First-principles data

When a surface Ta atom (bonded to 10 Ta, and to N and F of the adsorbate; 0.2 Å above the adsorbate-free surface's top heavy atom) beside reacted NF3 (split into N (on Ta) and 3 × F (on Ta)) on bare Ta(110) (coverage 0.81 per nm²) is calculated with r2SCAN+rVV10 (remark: other products may be lower), the minimum bond distance r_min(Ta–Ta) is 2.76 Å, the longest Ta–Ta bond is 3.96 Å, the Ta–N bond length to the adsorbate is 1.98 Å and the Ta–F bond length to the adsorbate is 2.12 Å.